IBr3 (P-1, #2)
functional: HSE06+D3
lattice parameter a: 5.829 Å
b: 6.412 Å
c-axis lattice parameter: 8.879 Å
mass density: 3.946 g/cm3
avg. NN distance rNN: 2.609 Å
shortest Br–neighbor distance in the first coordination shell: 2.523 Å

Ba3As6N8O6 (P-3, #147)
functional: DFT-PBEsol
bulk modulus B0: 70 GPa

InAgCa (I4/mmm, #139)
functional: r2SCAN+SOC
DOS near EF (about ±0.2 eV): 0.370 states/eV per atom

Sn2Ge3S2Se3 (R3m, #160)
functional: DFT (LDA)
remark: doubtful: it includes the strain energy of another functional's geometry
formation enthalpy: -0.31 eV/atom

In3Ga5P8 (P3m1)
functional: DFT-r2SCAN
hole effective mass (harmonic mean over directions): 0.309 mₑ

AuLa2O2 (I4/mmm, #139), in the Y2AuO2 lattice
functional: r2SCAN+rVV10
DOS near EF (about ±0.2 eV): 0.303 states/eV per atom

HgCu2GeS2Te2 (Fmm2, #42)
functional: r2SCAN+rVV10
calculated band-gap energy: 0.00 eV

Au2TiMgSi2 (P-6m2, #187)
functional: DFT-HSE06
calculated band-gap energy: 0.00 eV